PBEsol predicts that a two-dimensional crystal of MoSeTe has an a-axis length of 3.380 Å, a mean nearest-neighbor separation of 2.586 Å, a vertical distance between the top and bottom atoms of 3.474 Å, a smallest first-neighbour distance of selenium of 2.531 Å and a longest Se bond length in the first coordination shell of 2.531 Å.
r2SCAN predicts that Mo2PtCo [P3m1] has a cell volume per atom of 15 Å^3/atom.
vdW-DF2 gives calcium lanthanum sulphide [#122] ((001) in-plane biaxial strain of +1%) a calculated band gap of 2.1 eV. Experiment gives unstrained CaLa2S4 (Th3P4 type, I-43d) a band gap of 2.7 eV (powder).
PET-OMAD-S (machine-learned potential) predicts that ordered Hf$_{0.5}$Zr$_{0.5}$N [#187] (ordered, space group P-6m2, 50% unlike pairs) has a ΔE relative to the P-6m2 ordered structure (25% unlike pairs) of -2.898 meV atom⁻¹.
MACE-MPA-0 (machine-learned potential) gives Al$_2$O$_6$PbSr [#123] an isotropic shear modulus μ (Hill approximation) of 59.35 GPa, a modulus of elasticity (Hill average) of 154.4 GPa, a second-order elastic constant C$_{11}$ of 184.9 GPa, a second-order elastic constant C$_{12}$ of 108.0 GPa, a second-order elastic constant C$_{13}$ of 91.31 GPa and a second-order elastic constant C$_{33}$ of 209.8 GPa.
r2SCAN gives CuNaS [#129] a calculated minimum vertical band gap of 0.846 eV.
PBE+D3(BJ) predicts that MoSe$_4$Ti [#187] has a density of 6.268 g/cm3, a mean nearest-neighbor separation of 2.540 Å, an a-axis length of 3.356 Å, a unit-cell edge length c of 12.49 Å and an avg. NN distance at the Ti site (6 neighbors) of 2.537 Å.
PET-OMat-S+D3(BJ) (machine-learned potential) predicts that ordered HgS$_{0.5}$Se$_{0.5}$ [#31] has a cell volume per atom of 28 Å^3/atom.
AM05 gives strontium titanium trioxide [#99] a calculated minimum vertical band gap of 2.297 eV. In the lab, SrTiO3 (cubic perovskite) shows a smallest direct gap of 3.75 eV (Γ-Γ).
MACE-MPA-0 (machine-learned potential) gives NiW$_3$ [#225] (remark: without LO-TO splitting) a highest Γ-point phonon frequency of 148 1/cm.
PBE gives Ba$_2$F$_3$N$_3$Ti$_2$ [#8] ((010) in-plane biaxial strain of +1.6%) a longest F bond length in the first coordination shell of 2.148 Å and a (010) out-of-plane strain of -0.588 %.
LDA gives B1 indium mononitride (in the ScN lattice) a Poisson's ratio (Voigt–Reuss–Hill average) of 0.299, a longitudinal sound speed in the polycrystalline material of 7.484 km/s, a polycrystalline shear wave velocity of 4.007 km/s and a θ$_D$ from the mean sound velocity of 601.3 K. In experiments on unstrained InN (P63mc), the Debye temperature is 660 K (298 K).
rev-vdW-DF2 gives ReSTe [#187] a formation enthalpy of 0.0 eV/atom.
r2SCAN predicts that cinnabar (HgS) [P3221] has a calculated minimum vertical band gap of 1.903 eV. In experiments on HgS (P3221), the band gap is 2.0 eV (α (cinnabar, hexagonal)).
r2SCAN gives HfTa4W2C7 [R3m] (+1.5% biaxial strain in the (0001) plane) an a-axis length of 3.201 Å, a unit-cell edge length c of 53.34 Å, a density of 14.25 g/cm3, a mean nearest-neighbor separation of 2.227 Å, a smallest first-neighbour distance of hafnium of 2.284 Å and a longest Hf bond length in the first coordination shell of 2.294 Å.
PBEsol gives Li2TaNbO6 [R3] a calculated minimum vertical band gap of 3.524 eV.
r2SCAN predicts that Ge$_2$TaTi [#166] (remark: doubtful: it includes the strain energy of another functional's geometry) has a formation enthalpy of -0.3 eV/atom.
PBEsol predicts that ordered ZnS$_{0.8}$Te$_{0.2}$ [#119] (+1.5% (001) biaxial strain, out-of-plane dimension fixed) has a CBM effective mass of 0.14 mₑ.
LAK predicts that WTiSe4 [P-6m2] has a calculated band gap of 0.0 eV.
PBEsol predicts that wurtzite gallium mononitride (+2.4% (11-20) biaxial strain, out-of-plane dimension fixed) has a calculated minimum vertical band gap of 1.449 eV. Measurements on unstrained GaN (P63mc) find a band gap of 3.39 eV (bulk).
r2SCAN gives F$_8$Li$_3$Na$_2$Ni [#12] a net spin moment of 0.1 μ_B/atom.
PBEsol predicts that GaN$_3$ScY [#156] has a second-order elastic constant C$_{13}$ of 100.3 GPa, a second-order elastic constant C$_{33}$ of 378.1 GPa, a second-order elastic constant C$_{44}$ of 79.24 GPa, a Poisson's ratio (Voigt–Reuss–Hill average) of 0.319, a longitudinal sound speed in the polycrystalline material of 7.174 km/s and a polycrystalline shear wave velocity of 3.697 km/s.
PBEsol predicts that half-Heusler FeSbTa [#216] has a CBM effective mass of 0.34 mₑ.
WC gives Hf$_2$N$_5$Nb$_2$Ti [#107] an electronic density of states near the Fermi level (within about 0.2 eV) of 0.366 states/eV per atom.